Within r2SCAN, TiNb2 in P-3m1 is found to have a ΔHf of 0.0 eV/atom.
Sc2Cd2O in Fd-3m was studied in r²SCAN+rVV10, where its ρ equals 5.56 g/cm³, its formation energy with respect to competing phases equals 75 meV/atom, its energy of cohesion equals 4.22 eV/atom and its DOS at EF equals 0.48 per eV per atom.
TiPdPb in Fmm2 was studied in G0W0 with spin-orbit coupling, where its theoretical band gap equals 0.2 eV.
Within r2SCAN, double perovskite Sr2TiMoO6(331) in Fm-3m is found to have an E_surf of 1.6 J m-2.
Mg2ZnO3 in P-3m1 (temperature: 300) was studied in r2SCAN, where its r2SCAN BTE lattice thermal conductivity along c at 300 K equals 8.82 W/(m K).
Suzuki-type Na6MgCl8(311) was studied in r2SCAN, where its E_surf equals 0.4 J m-2.
Chevrel-phase SrMo6S8 was studied in r2SCAN, where its magnetic moment per atom equals 0.1 μ_B/atom.
Within r2SCAN, brownmillerite Sr2In2O5 in Ima2 is found to have a modulus of rigidity (G) of 46 GPa and a Young's modulus of 121 GPa.
Within r2SCAN, Zn2AuGaTe4 in I-42m is found to have a bulk modulus B of 52 GPa.
Cs2PbSi in I-4c2 was studied in r2SCAN, where its ρ equals 4.75 g/cm³, its formation energy with respect to competing phases equals 27 meV/atom and its energy of cohesion equals 2.47 eV/atom.
NbB12 in Fm-3m was studied in r2SCAN, where its modulus of rigidity (G) equals 204 GPa and its Young's modulus equals 478 GPa.
Within r2SCAN, CsFe2As2 in I4/mmm is found to have a ρ of 5.39 g/cm³, a formation energy with respect to competing phases of -80 meV/atom and an energy of cohesion of 3.56 eV/atom.